Calculated properties

orthorhombic NaLiGa2Se4 [C2221]; r²SCAN; electron effective mass: 0.29 mₑ